First-principles data

- amorphous HfO<sub>2</sub> surface bearing 6.7 OH groups per nm², reaction [C6H6N]* + InMe3 → Me* + [C6H6N]InMe2 (InMe3 = trimethylindium) at a full inhibitor layer of aniline (bound by aniline + OH* → C6H6N* + H2O; 4.2 per nm²), less one molecule per cell,, 1.19 nm² supercell, gas pressure 10 Pa: transition-state theory on ωB97M-V//r2SCAN+rVV10 (remark: not checked against measurements; from a constrained structure, not a true saddle; one patch of a glass that a learned potential made; the products lie above the transition state; with estimated vibrations) log10 of the net rate per site in s⁻¹, ignoring competing reactions (150 °C) -7.6, log10 of the net rate per site in s⁻¹, ignoring competing reactions (250 °C) -5.2, log10 of the net rate per site in s⁻¹, ignoring competing reactions (350 °C) -3.8